According to r²SCAN+rVV10, one Ti atom on free-standing pristine monolayer 1T-PtS2 (at the transition state for passing through) has a sheet distortion energy (E_dist) of 3.90 eV.
According to r²SCAN+rVV10, single Ta atom on suspended 1H-MoS2 monolayer with a nearest opposite-face pair of S vacancies at 4% biaxial tension (at the transition state for passing through) has a sheet distortion energy (E_dist) of 2.40 eV.
At the r²SCAN+rVV10 level, one S atom on free-standing monolayer h-BN with a four-atom hole (one N and its three neighbours) whose 6 rim atoms are replaced by O (at the transition state for passing through) (remark: a lower path may be missing) shows an E_def(sheet) of 0.16 eV and a total spin magnetic moment of 2 μB.
According to r²SCAN+rVV10, single Zn atom on free-standing monolayer 1H-MoSe2 with one Se of the top layer substituted by O (at the transition state for passing through) has a sheet distortion energy (E_dist) of 5.02 eV.
According to r²SCAN+rVV10, one He atom on free-standing graphene with a trivacancy (at the transition state for passing through) has an E_def(sheet) of 0.13 eV.
According to r²SCAN+rVV10, one Fe atom on free-standing monolayer 1T-HfS2 with two S vacancies, one in each face and as close as they can be (at the transition state for passing through) has a sheet distortion energy (E_dist) of 0.32 eV.
According to r²SCAN+rVV10, one HF molecule on free-standing monolayer h-BN with a 16-atom hole (four rings, fused as in pyrene) whose 10 rim atoms each carry one H (the relaxed defect's two sides differ, and one is called the upper, at the transition state for passing through) has an E_def(sheet) of 0.04 eV and a total spin magnetic moment of 0.00 μB.
According to r²SCAN+rVV10, lone calcium atom on a free-standing one-layer 1H-MoTe2 membrane with one vacant Te column (two Te atoms missing) (at the transition state for passing through) has a sheet distortion energy (E_dist) of 2.04 eV.